DFT results

crystal  symmetry  experiment  method  remark  formation energy from the elements [eV per atom]
Ca3Fe2O5  Immm  -  r²SCAN-L  doubtful: it includes the strain energy of another functional's geometry  -2.4
bismuth niobate  C2/c, No. 15  -  DFT-LDA  doubtful: it includes the strain energy of another functional's geometry  -2.5
La2Al3Si  Pmm2  -  SevenNet-0 (machine-learned potential)  -  -0.6
AlIr$_2$Si  Fm$\bar{3}$m, No. 225  -  DFT (PBEsol)  -  -0.6
InCu$_2$Ni  P4/mmm, No. 123  -  vdW-DF-C09  -  0.0
yavapaiite-type BaGeP$_2$O$_8$  C2/m, No. 12  -  revTPSS  doubtful: it includes the strain energy of another functional's geometry  -2.3
beta-AuTi$_3$  Pm$\bar{3}$n, No. 223  -  OFR2  -  -0.4
NiPtS$_4$  C2/m, No. 12  -  r²SCAN+D3(BJ)  -  -0.5
InAlAu$_4$Sc$_6$  I4/mmm, No. 139  -  DFT-LDA  doubtful: it includes the strain energy of another functional's geometry  -0.7
Ni$_3$Hf$_5$  P4/mmm, No. 123  -  SevenNet-0 (machine-learned potential)  -  -0.4
NbHfN  Pmn2$_1$, No. 31  -  MACE-MPA-0 (machine-learned potential)  -  -1.1
potassium tetrabromomercurate  C2/m, No. 12  K2HgBr4 (phase not stated): formation enthalpy -963.6 kJ/mol  SOGGA  doubtful: it includes the strain energy of another functional's geometry  -1.3